{"compound": "CaFePC", "space_group": "P4/nmm", "method": "r2SCAN", "magnetic moment [μB per atom]": 0.31}
{"compound": "Mn₃ReO₆", "space_group": "P2₁/c", "method": "r2SCAN+rVV10", "remark": "not the ground state; doubtful: the run may have ended in a false, metastable or unconverged electronic or spin state", "magnetic moment [μB per atom]": 1.01}
{"compound": "Ti2ZrMoSe8", "space_group": "C2/m", "system": "sheet, 2 layers", "method": "rVV10", "magnetic moment [μB per atom]": 0.14}
{"compound": "HNiOCl", "space_group": "R3m", "method": "TASK", "magnetic moment [μB per atom]": 0.50}